Simulation summary

monoclinic Mg$_{5}$CoO$_{6}$ in #12, (10-1) surface, terminated by Mg$_{5}$CoO$_{6}$ over Mg$_{5}$CoO$_{6}$
functional: r2SCAN+U
Δz of surface O (positive away from the slab center): 0.02 Å
Δz of surface Mg (positive away from the slab center): -0.03 Å
Δz of surface Co (positive away from the slab center): 0.00 Å

triclinic Ag$_{2}$Cu(NO$_{3}$)$_{4}$ in #2, (011) surface, terminated by 2 O over O
functional: r²SCAN
Δz of surface O (positive away from the slab center): 0.00 Å